Computed values

Crystal & Symmetry & System & Method & Remark & Result \\
\hline
monoclinic Al1 Ga6 In1 S4 Se4 & #8 & - & rev-vdW-DF2 & - & electron effective mass 0.15 m_e \\
tetragonal C2 N4 Nb3 Zr3 & #99 & point defect Pb_Nb (site 1 of 3), 1/12 substitution & r2SCAN+rVV10 & doubtful: it includes the strain energy of another functional's geometry & substitution energy 5.63 eV \\
hexagonal Ag3 Pd1 & #194 & (10-10) slab, 9.8 Å thick film & r²SCAN & - & work function 4.49 eV \\
tetragonal Ga2 Mo1 Ta2 & #127 & - & PET-OMAD-S (machine-learned potential) & - & volume 15.7 Å³/atom \\